Computed values

At the TASK on r2SCAN geometries level, Ga-site-doped InGaZnO4 (R3m, Lu/(Lu + Ga) = 6.25 at.%, N_Lu = 7.7×10²⁰ cm⁻³) (periodically doped crystal, Ga and Zn segregated by layer, neutral dopants, cell held at the pristine r2SCAN size and shape, no spin-orbit interaction) (remark: not checked against measurements) shows a number of free carriers per dopant in the host's bands of 0.00.
At the r2SCAN with half a core hole level, an O atom (neighbours Zn at 1.92 Å (which has 4 O), Zn at 2.01 Å (3 O), Zn at 2.07 Å (4 O), Zn at 2.13 Å (4 O); 2.49 Å from the defect) at an O vacancy (charge 0; the missing O was bonded to 1 In and 3 Zn; nearest metals In at 1.6 Å, Zn at 1.8 Å, Zn at 2.3 Å, Zn at 2.4 Å and Ga at 3.6 Å) in In-Ga-Zn oxide (amorphous, 1:1:2 metal atomic ratio) (smeared by 1 eV, energy axis anchored to the peak position measured for ZnO) (remark: such values missed their lab check; a learned potential made the glass) shows an onset of the O K-edge absorption (where the cross-section reaches 0.25 Mb) of 531.77 eV, a centroid of the O K-edge absorption (over 528 to 548 eV) of 538.53 eV, a peak energy of the O K-edge absorption (1st of 4 peaks) of 534.0 eV, a peak energy of the O K-edge absorption (2nd of 4 peaks) of 536.9 eV, a peak energy of the O K-edge absorption (3rd of 4 peaks) of 540.3 eV and a peak energy of the O K-edge absorption (4th of 4 peaks) of 546.2 eV.
At the ωB97M-V/SMD//B3LYP-D4 level, the fifth intermediate in the aqueous cleavage of the Si-N bond of SiF3-NHSi(OH)3 (a cluster model of silicon nitride) by water (helped by H3PO4) (3 further explicit waters, etchant at 1 mol/L, associative path; at this point: adduct) shows a Si-N Wiberg bond order (bond to the leaving group) of 0.44, an intrinsic atomic orbital charge on the central Si of 1.95 e and an intrinsic atomic orbital charge on the leaving N of -0.97 e.
According to LAK on r2SCAN geometries, Zn-doped BAs (F-43m, 3.12% of B sites substituted, 1.1×10²¹ cm⁻³) (periodic neutral impurities, r2SCAN lattice of the undoped host, spin-orbit coupling neglected) (remark: not checked against measurements) has a dopant scattering potential for holes (rms matrix element times cell volume, between states 0.66 Å⁻¹ apart and 0.48 eV from the band edge) of 120 eV Å³.
At the DD-PBE0 + transition-state theory with r2SCAN prefactors level, interstitial hydrogen in amorphous InGaZnO4 (168-atom supercell, sample 5) (remark: a learned potential made the glass; the activation energy is too high, to judge by measurements) shows a log10 of the defect's diffusivity in cm²/s (charge +1, at 100 °C) of -17.4.
At the rev-vdW-DF2 level, AlH(CH3)2* → AlH(CH3)* + CH3* on the Al/Ni-terminated NiAl(110) surface with 1.2 iPr-dad nm⁻² preadsorbed (1.64 nm² cell, iPr-dad: 1,4-diisopropyl-1,4-diazabutadiene) (remark: this method missed its lab check on clean surfaces' barriers) shows an activation barrier from the adsorbed reactant of 0.55 eV, a reverse activation barrier from the separately adsorbed products of 0.19 eV and an energy of the transition state relative to the gas-phase reactant of -1.29 eV.
According to r2SCAN+rVV10, the reaction Cd(Me2amd)2* → Cd vacancy + Cd(Me2amd)2(g) (Me2amd = N,N'-dimethylacetamidinate) at a top Cd atom (originally bonded to 7 F) on CdF2(111) slab (surface unit cell of 1.50 nm²) (remark: not checked against measurements; a state may be metastable) has a desorption energy of the etch product of 4.35 eV.
According to DD-PBE0 on HSE06 geometries, a pair made of substitutional B on the C site and substitutional Cl on the C site in 4H-SiC (4H polytype, charge +1, spin 1/2, on the hexagonal site of C and the quasi-cubic site of C, about Cs symmetry, nucleus: C with 4 Si at 1.88 to 1.89 Å, 4.36 Å from the atom with the most spin, mean of 2 alike) has an isotropic ¹³C hyperfine coupling a of 23.5 MHz, an axial ¹³C hyperfine coupling b (A∥ = a + 2b) of 1.34 MHz and a net spin on the atom (in its Voronoi cell) of 0.015 electrons.
At the r2SCAN ΔSCF level, an In atom (with a share of the trapped electrons; neighbours O at 2.10, 2.14 and 2.15 Å; nearest metal Zn at 2.64 Å; 2.72 Å from the defect) at interstitial H (charge -1; as a hydroxyl; nearest metals Zn at 2.2 Å, Zn at 2.4 Å, Zn at 2.5 Å, In at 2.7 Å and In at 2.7 Å) in a-InZnO (In:Zn = 1:2) (remark: not checked against measurements; a learned potential made the glass; metals trap two of the electrons, and in HSE06 such forms are almost never as stable as charge +1; includes a lasting rearrangement of the glass; without the cell's charged background, about 0.2 eV higher per unit of positive charge) shows a core-level In 3d binding-energy shift (relative to its element's mean in the defect-free film) of 0.05 eV.
According to binary-encounter-Bethe (BEB) theory on G0W0 levels//ωB97X-D3(BJ), gaseous GaCl3(SMe2) (name: trichloro(dimethyl sulfide)gallium) (remark: not checked against measurements) has an electron energy at the peak of the ionization cross section of 70 eV.
According to DFT (r2SCAN), an O atom (bonded to 3 In and 1 Ga; to 2 In and 1 Ga without the defect; 2.97 Å from the defect) at an O vacancy with one H 2.3 Å away (charge -1; as H on metal; the missing O was bonded to 3 In and 1 Ga; the metals nearest to the vacant site are Ga at 1.8 Å, In at 2.1 Å, In at 2.3 Å, In at 2.7 Å and Zn at 3.0 Å) in In-Ga-Zn oxide (amorphous, 3:1:2 metal atomic ratio) (remark: such values missed their lab check; a learned potential made the glass; the structure isn't a minimum in HSE06; it may ionize in a larger cell; metals trap two of the electrons, and in HSE06 such forms are almost never as stable as charge +1) has a quadrupole coupling C_Q of ¹⁷O of 2.69 MHz and a field-gradient asymmetry η of 0.59.
At the harmonic transition-state theory on r2SCAN+rVV10//rev-vdW-DF2 level, the reaction H2O* + Cl* → HCl* + OH* on Mo(110) precovered with 5.3 Cl per nm² (1.12 nm² cell) (remark: the same calculation in rev-vdW-DF2 missed its lab check on clean surfaces' barriers; the layer rearranges into a higher form than its reference, and a lower one may exist; the saddle has no imaginary mode on a rigid slab) shows a log10 of the forward rate constant in s⁻¹ (200 °C, per site at unit coverages) of 1.3, a log10 of the forward rate constant in s⁻¹ (300 °C, per site at unit coverages) of 3.3 and a log10 of the forward rate constant in s⁻¹ (400 °C, per site at unit coverages) of 4.8.
At the DD-RSH-CAM level, Li on Al's site in α-AlF3 (space group R-3c) (remark: this charge state isn't settled) shows a distance from the Li atom to its nearest neighbour, F (charge -1) of 1.71 Å, a displacement of the Li atom from the lattice site (charge -1) of 0.29 Å, a distance from the Li atom to its nearest neighbour, F (charge -2) of 1.90 Å and a displacement of the Li atom from the lattice site (charge -2) of 0.01 Å.
At the LAK on r2SCAN geometries level, an O atom (bonded to 2 In and 2 Zn; 3.72 Å from the defect) at an O vacancy holding one H (charge +1; as H on metal; the missing O was bonded to 2 In and 2 Zn; nearest metals Zn at 1.9 Å, Zn at 2.0 Å, In at 2.2 Å, In at 2.4 Å and Ga at 3.3 Å) in amorphous In-Ga-Zn oxide (In:Ga:Zn = 5:1:3) (remark: such values missed their lab check; a learned potential made the glass) shows a quadrupole coupling C_Q of ¹⁷O of -1.52 MHz.
At the DFT (r2SCAN) level, an O atom (bonded to 2 In and 1 Ga; 3.90 Å from the defect) at interstitial H (charge -1; as a hydroxyl; nearest metals In at 2.3 Å, In at 2.4 Å, In at 2.7 Å, In at 2.9 Å and In at 2.9 Å) in a-InGaO (In:Ga = 3:1) (remark: not checked against measurements; a learned potential made the glass; metals trap two of the electrons, and in HSE06 such forms are almost never as stable as charge +1; without the cell's charged background, about 0.2 eV higher per unit of positive charge; with the core hole its sign may differ) shows an initial-state O 1s binding-energy shift (relative to its element's mean in the defect-free film) of -0.15 eV and an initial-state O 1s binding-energy shift (relative to the same atom without the defect) of -0.23 eV.
At the PBEsol on rescaled r2SCAN geometries level, the chlorine-oxygen complex with each atom occupying its own iridium vacancy in an off-centre position in iridium (space group Fm-3m) (108-atom supercell, d(Cl–O) = 2.23 Å, site separation 2.72 Å, no common host neighbours, Cl coordinated by 4 Ir, O by 2 Ir) (remark: the same calculation in r2SCAN missed its lab check on indium's pairs in Cu and Ag; may include binding to the vacancies beside the guests; the interaction reaches far, so further shells and periodic images may matter) shows a binding energy (positive if they attract) of 0.925 eV.
According to ωB97X-D3(BJ), the exchange reaction PtH(CH3)(CO)2(g) + AlH3(g) → PtH2(CO)2(g) + AlH2(CH3)(g) has a Pt-H distance (new bond in the first product) of 1.60 Å, a Pt-H Mayer bond order (new bond in the first product) of 0.85, a Hirshfeld charge on the Pt in the first product of 0.11 e, a Al-C distance (new bond in the second product) of 1.95 Å, a Al-C Mayer bond order (new bond in the second product) of 1.07 and a Hirshfeld charge on the Al in the second product of 0.52 e.
At the DFT (r2SCAN) level, a pair made of substitutional Hf on the Al site and the H interstitial in wurtzite AlN (most favourable atomic arrangement for each defect charge) (remark: the pair may not be bound; not checked against measurements) shows a lowest principal value of the elastic dipole (positive if it expands the crystal) (charge +2, Fermi level at the valence band top) of 8.4 eV, a middle principal value of the elastic dipole (positive if it expands the crystal) (charge +2, Fermi level at the valence band top) of 9.2 eV and a highest principal value of the elastic dipole (positive if it expands the crystal) (charge +2, Fermi level at the valence band top) of 21.7 eV.
According to TASK on r2SCAN+rVV10 geometries, ferroelectric orthorhombic (Pca2_1) Hf0.5Zr0.5O2(001) sandwiched between RuAl(110) electrodes under short-circuit conditions (8 cation planes thick, ordered alloy, CsCl-type RuAl strained to fit the film, abrupt single-domain model, polarization counted from cubic fluorite, with 1/2 O removed and 1/2 F added for each outermost cation at its top interface, polarized away from the top interface) (remark: not checked against measurements) has an out-of-plane electric field in the film (negative if it opposes the polarization) of 1.2 MV/cm.
According to BEEF-vdW on rev-vdW-DF2 geometries, an ordered monolayer of the alkyne C20H38 (R-C≡CH → RCC* + ½ H2, R = octadecyl) on clean Rh(111) (grafting density 5.36 molecules/nm², 1 per simulation cell) (remark: not checked against measurements) has a reaction energy per molecule (from the uncoated surface and the gas, negative if favourable) of -2.76 eV and a work function of the uncoated surface of 5.37 eV.
At the ωB97M-V//ωB97X-D3(BJ) level, gaseous Co(CO)2(NO)(PMe3) (name: dicarbonyl(nitrosyl)(trimethylphosphine)cobalt) (remark: spin-contaminated) shows a Co 3d share of the extra electron's orbital in the relaxed anion of 52 %, a C 2p share of the extra electron's orbital in the relaxed anion of 13 %, a N 2p share of the extra electron's orbital in the relaxed anion of 13 %, a O 2p share of the extra electron's orbital in the relaxed anion of 11 % and a root-mean-square radius of the extra electron's orbital in the relaxed anion of 1.7 Å.
At the HSE06 ΔSCF on r2SCAN+rVV10 geometries level, a surface O atom (bonded to 2 Hf; accepting an H bond from N; 0.8 Å below the adsorbate-free surface's top heavy atom) beside reacted Sn(NMe2)4 (turned into C8H25N4Sn (with H from the slab, on Hf and O)) on hydroxylated monoclinic HfO2 (001) facet with 7.6 μ-OH groups per nm² (coverage 0.95 × 10¹⁴ cm⁻²) (remark: its lab check passed, but had no case like this; other products may be lower) shows a core-level O 1s binding energy (from the vacuum level of the adsorbate-free surface, calibrated to one measured line) of 534.45 eV and a core-level O 1s binding-energy shift (relative to the substrate's own line) of -0.86 eV.
At the DD-r2SCAN level, a pair made of substitutional C on the O site and the Cu interstitial in α-quartz SiO2 (spin magnetic moments of 1 and 0 μB in charge states -2 and -3, respectively, metastable in charge state -3) (remark: one charge is never the lowest (negative U); an unsure charge correction) shows a mass-weighted displacement ΔQ between the charge states (-2/-3) of 6.05 amu^½ Å and a largest displacement of an atom between the charge states (-2/-3) of 0.54 Å.
At the optB88-vdW//rev-vdW-DF2 level, the reaction Hf(MeCp)2(CH3)* → Hf(MeCp)(CH3)* + (MeCp)* on Hf/N-terminated HfN(100) (remark: the same calculation in rev-vdW-DF2 missed its lab check; DFT didn't follow the whole path) shows an activation barrier from the adsorbed reactant of 0.84 eV.
According to DFT (r2SCAN), a free-standing (10-10) nanofilm (thickness 1.17 nm) of Ru (space group P63/mmc) (10-atomic-layer film at 300 K, current flow parallel to [1-210], two Ru-terminated surfaces with a first interlayer distance of 0.78 Å as cleaved, 8.7 H adatoms per nm² in an ordered array on the upper one) (remark: not checked against measurements; magnetic here, unlike the bulk, perhaps spuriously; functionals differ widely on its moments) has a ballistic conductance per width of 18.4 G₀/nm, a ballistic conductance per cross-sectional area of 1.22 ×10¹⁵ S/m², a ratio to the bulk's ballistic conductance per area of 0.836, a ratio to the bulk's conductivity (at the same constant relaxation time) of 0.635, a share of the ballistic conductance in the better-conducting spin channel of 53 % and a ratio to the clean film's ballistic conductance (along the same crystal direction) of 0.886.
According to DFT (r2SCAN), zinc on the gallium site at the undissociated basal-plane screw dislocation in GaN (space group P63mc) (Burgers vector 1/3⟨11-20⟩, line along ⟨11-20⟩, core structure: shuffle set, in the middle of a six-membered ring, one defect per 12.7 Å of line) (remark: this method missed its lab check in Si) has a binding energy to the dislocation (positive if they attract, Fermi level 0.16 eV above the valence band) of 0.71 eV and a binding energy to the dislocation (positive if they attract, Fermi level 2.15 eV above the valence band) of 0.51 eV.
At the r2SCAN+rVV10 level, the etch step (*Ge)(*GeH)2GeF + HCl(g) → (*GeH)2GeClF + *GeH (HCl breaking the Ge-Ge back bond) on (110) surface of germanium with every outermost atom terminated by a single hydrogen atom (1.36 nm² supercell) shows a zero-point correction to the activation barrier (from the adsorbed state) of -0.06 eV, a zero-point correction to the transition-state energy (relative to the separated reactants) of -0.02 eV, a zero-point correction to the adsorption energy before reaction of 0.04 eV and a zero-point correction to the reaction energy (from the separated reactants to the product) of 0.04 eV.
According to PBEsol on r2SCAN geometries, Ag migration by the vacancy mechanism in RhAl (space group Pm-3m) (on Al's site, paired with a vacancy of Al, rich limits set by the pure elements or spontaneous vacancies, ignoring other compounds) (remark: the same calculation in r2SCAN missed its lab check; diffusion in real samples may be far faster) has an activation energy of diffusion with equilibrium vacancies (Rh-rich) of 2.77 eV and an activation energy of diffusion with equilibrium vacancies (Al-rich) of 4.71 eV.
At the TASK level, In replacing Hf near the interface of an amorphous HfO2 layer on amorphous InGa3Zn2O8 (interface 2, depth 5.7 Å into a-HfO2, 7 oxygen neighbors) (remark: one site in one model; a metastable level in HSE06; the glass itself may hold the carrier; involves a charge at which the stack's own anions bond to each other; not converged with the cell's size; the same calculation in HSE06 missed its lab check) shows a transition level above valence band of amorphous InGa3Zn2O8 (+1/0) of 0.44 eV.
At the DFT (r2SCAN) level, an O atom (bonded to 3 In; 3.89 Å from the defect) at interstitial H (charge -1; as a hydroxyl; nearest metals In at 2.5 Å, In at 2.7 Å, In at 2.8 Å, Ga at 2.8 Å and Ga at 2.9 Å) in In-Ga-Zn oxide (amorphous, 10:1:1 metal atomic ratio) (remark: such values missed their lab check; a learned potential made the glass; it may ionize in a larger cell; metals trap two of the electrons, and in HSE06 such forms are almost never as stable as charge +1) shows a quadrupole coupling C_Q of ¹⁷O of 4.04 MHz and a field-gradient asymmetry η of 0.47.
According to RPBE on r2SCAN+rVV10 geometries, one Zr atom on free-standing monolayer 1H-MoSe2 with a vacancy of one Mo and three of its Se neighbours (cut from the upper face) (remark: the same calculation in r2SCAN+rVV10 missed its lab check) has a binding energy (at its deepest site, against the free atom, positive if bound) of 7.42 eV, an energy relative to the free atom (at the transition state for passing through) of -6.05 eV, an energy relative to an adatom on the pristine sheet (at its deepest site) of -5.54 eV and an energy relative to an adatom on the pristine sheet (at the transition state for passing through) of -4.16 eV.
At the rev-vdW-DF2 level, an ordered monolayer of the thiol C11H24S (R-SH → RS* + ½ H2, R = undecyl) on clean Ta(110) (remark: not checked against measurements; a small difference, which magnifies errors) shows a reaction energy per added molecule (on going from 3.72 to 4.35 per nm², negative if favourable) of -3.3 eV and a reaction energy per added molecule (on going from 4.35 to 5.21 per nm², negative if favourable) of -2.6 eV.